Computed values

| crystal | space group | method | average sound velocity vm [km s⁻¹] | fastest elastic wave speed in any crystal direction [km s⁻¹] | speed of the slowest acoustic mode in its slowest direction [km s⁻¹] | polycrystalline acoustic impedance [MRayl] | minimum lattice thermal conductivity at room temperature (Cahill model) [W/(m K)] |
|---|---|---|---|---|---|---|---|
| Mn3Ga2O8 | C2/m | r²SCAN+U | 3.96 | 8.77 | 2.76 | 32.6 | 1.25 |
| beta-NaFeO2-type lithium thiogallate | - | r2SCAN | 3.20 | 5.63 | 2.57 | 15.2 | 0.76 |
| Sc₂MoO₆ | P4₂/mnm | r²SCAN+U | 4.91 | 9.69 | 2.83 | 37.5 | 1.39 |
| rutile MgF2 | P42/mnm | r2SCAN | 4.56 | 8.34 | 2.75 | 23.8 | 1.39 |
| TlHgO | C2/m | r2SCAN | 1.01 | 3.40 | 0.63 | 18.0 | 0.25 |
| Mg₄Sb₂O₉ | P-3c1 | r2SCAN | 4.75 | 7.70 | 3.95 | 37.2 | 1.41 |
| potassium metaarsenate | P-1 | r2SCAN | 2.00 | 4.29 | 1.03 | 10.6 | 0.56 |
| Ta12MoO33 | C2 | r2SCAN | 3.60 | 7.32 | 2.64 | 46.4 | 1.06 |